Computed values

| crystal | space group | system | method | remark | result |
|---|---|---|---|---|---|
| trigonal ordered In₀.₅Ga₀.₅P | No. 156 | under biaxial strain of -1.5% in the (0001) plane | r2SCAN meta-GGA | - | energy difference ΔE with respect to the unstrained lattice 5.507 meV per atom; average of the two in-plane principal stresses (tension taken as positive) -2.622 GPa |
| monoclinic Cd₆MgO₇ | No. 12 | - | MACE-MPA-0 (machine-learned potential) | without LO-TO splitting | highest optical phonon frequency at Γ 445 1/cm |